{"formula": "Ca5Sn2Sb", "sg": "No. 69", "case": "lead substitutional on tin (Pb_{Sn}), on 1 of 8 sublattice sites", "xc": "r2SCAN", "density of electronic states g(E) within roughly 0.4 eV on either side of the Fermi level [states/eV per atom]": 0.287}
{"formula": "Sc3GaO", "sg": "No. 221", "xc": "v2-sregTM", "density of electronic states g(E) within roughly 0.4 eV on either side of the Fermi level [states/eV per atom]": 0.646}
{"formula": "YNi2Al3", "sg": "P6/mmm", "case": "Si substituting for Al (site 1 of 2), 1 in 18", "xc": "LDA", "density of electronic states g(E) within roughly 0.4 eV on either side of the Fermi level [states/eV per atom]": 0.464}
{"formula": "Ti4Mo", "sg": "P-1", "case": "neutral Ti-on-Mo antisite, 30-atom cell", "xc": "r2SCAN", "density of electronic states g(E) within roughly 0.4 eV on either side of the Fermi level [states/eV per atom]": 1.308}
{"formula": "TiNbCo6", "sg": "P-6m2", "case": "Sn substituting for Nb, 1 in 6", "xc": "r2SCAN", "density of electronic states g(E) within roughly 0.4 eV on either side of the Fermi level [states/eV per atom]": 1.096}
{"formula": "AuCu4Si", "sg": "No. 12", "xc": "r2SCAN+SOC", "density of electronic states g(E) within roughly 0.4 eV on either side of the Fermi level [states/eV per atom]": 0.327}
{"formula": "Nb2V5Mo5", "sg": "No. 12", "case": "neutral vanadium vacancy (Vac_{V}) (next to 6 Mo, 4 Nb and 4 V), 36-atom host supercell", "xc": "r2SCAN+SOC", "density of electronic states g(E) within roughly 0.4 eV on either side of the Fermi level [states/eV per atom]": 0.952}
{"formula": "Ba2CuZn7", "sg": "No. 115", "case": "gallium substitutional on zinc (Ga_{Zn}) (site 2 of 5), Ga doping level: 7.14%", "xc": "HSE06", "density of electronic states g(E) within roughly 0.4 eV on either side of the Fermi level [states/eV per atom]": 0.480}
{"formula": "TiPt4S3Se7", "sg": "No. 156", "case": "neutral selenium-on-platinum antisite (Se_{Pt}) (site 1 of 4), 45-atom host supercell", "xc": "r2SCAN+D3(BJ)", "remark": "doubtful: the average over energy may be far from the value at the Fermi level itself, and can even change the other way", "density of electronic states g(E) within roughly 0.4 eV on either side of the Fermi level [states/eV per atom]": 0.202}
{"formula": "CrPd9Ag2", "sg": "No. 123", "case": "cadmium substitutional on palladium (Cd_{Pd}) (site 1 of 4), on 1 of 18 sublattice sites", "xc": "PBEsol", "remark": "not the ground state", "density of electronic states g(E) within roughly 0.4 eV on either side of the Fermi level [states/eV per atom]": 1.033, "spin polarization ratio near the Fermi energy [%]": 20.81, "maximum atom-resolved spin moment [Bohr magnetons]": 2.886}
{"formula": "C40 TaGe2", "xc": "PBEsol", "density of electronic states g(E) within roughly 0.4 eV on either side of the Fermi level [states/eV per atom]": 0.322}
{"formula": "YPdZn4", "sg": "F-43m", "case": "Cu substituting for Pd, 1 in 4", "xc": "LDA", "density of electronic states g(E) within roughly 0.4 eV on either side of the Fermi level [states/eV per atom]": 0.500}
{"formula": "Ca3Pt7Zn2", "sg": "No. 12", "case": "neutral platinum vacancy (V_{Pt}) (7-fold site), 36-atom host supercell", "xc": "HSE06", "density of electronic states g(E) within roughly 0.4 eV on either side of the Fermi level [states/eV per atom]": 0.366}
{"formula": "Ti2Te5Se", "sg": "Pm", "xc": "LDA", "density of electronic states g(E) within roughly 0.4 eV on either side of the Fermi level [states/eV per atom]": 0.363}
{"formula": "ZrTaW2C4", "sg": "No. 11", "xc": "r2SCAN+D3(BJ)+SOC", "density of electronic states g(E) within roughly 0.4 eV on either side of the Fermi level [states/eV per atom]": 0.235}
{"formula": "PtNiCu2", "sg": "I-4m2", "case": "Co substituting for Cu (site 1 of 2), 10% Co", "xc": "r2SCAN", "remark": "doubtful: the average over energy may be far from the value at the Fermi level itself, and can even change the other way", "density of electronic states g(E) within roughly 0.4 eV on either side of the Fermi level [states/eV per atom]": 0.814}
{"formula": "Zr3AlC2 MAX phase", "sg": "P63/mmc", "case": "Ge substituting for C, 6.25% Ge", "xc": "PBEsol", "density of electronic states g(E) within roughly 0.4 eV on either side of the Fermi level [states/eV per atom]": 0.323}
{"formula": "Zr4V2C3N3", "sg": "P3m1", "xc": "LDA", "density of electronic states g(E) within roughly 0.4 eV on either side of the Fermi level [states/eV per atom]": 0.464, "maximum atom-resolved spin moment [Bohr magnetons]": 0.002}
{"formula": "IrBiO4", "sg": "No. 2", "case": "neutral iridium vacancy (V_{Ir}), 36-atom host supercell", "xc": "PBEsol", "density of electronic states g(E) within roughly 0.4 eV on either side of the Fermi level [states/eV per atom]": 0.518}
{"formula": "Hf2Cr3Si", "sg": "P63/mmc", "case": "Zr substituting for Hf, 1 in 12", "xc": "optB88-vdW", "density of electronic states g(E) within roughly 0.4 eV on either side of the Fermi level [states/eV per atom]": 0.909}
{"formula": "Ta2W2SSe7", "sg": "No. 156", "xc": "r2SCAN+D3(BJ)", "density of electronic states g(E) within roughly 0.4 eV on either side of the Fermi level [states/eV per atom]": 0.344}
{"formula": "AuAgIn", "sg": "P3m1", "case": "neutral Au vacancy (site 4 of 4), 48-atom cell", "xc": "PBEsol", "remark": "doubtful", "density of electronic states g(E) within roughly 0.4 eV on either side of the Fermi level [states/eV per atom]": 0.294}
{"formula": "TaW3Se8", "sg": "No. 187", "case": "iron substitutional on tungsten (Fe_{W}) (site 2 of 2), on 1 of 9 sublattice sites", "xc": "rev-vdW-DF2", "density of electronic states g(E) within roughly 0.4 eV on either side of the Fermi level [states/eV per atom]": 0.345, "spin polarization ratio near the Fermi energy [%]": 24.09, "net spin magnetic moment per cell [Bohr magnetons]": 1.835, "maximum atom-resolved spin moment [Bohr magnetons]": 1.319}
{"formula": "Co2Pt3Ni", "sg": "P4/mmm", "xc": "PBEsol", "density of electronic states g(E) within roughly 0.4 eV on either side of the Fermi level [states/eV per atom]": 1.243, "spin polarization ratio near the Fermi energy [%]": -41.62, "G_Hill [GPa]": 121.6, "VRH Young's modulus [GPa]": 314.6, "second-order elastic constant C11 [GPa]": 480.0, "second-order elastic constant C12 [GPa]": 121.9}